Crystal & Symmetry & Functional & Calculated bandgap energy [eV] \\
\hline
radium vanadium nitride RaVN2 & Cmce, No. 64 & HSE06 & 1.17 \\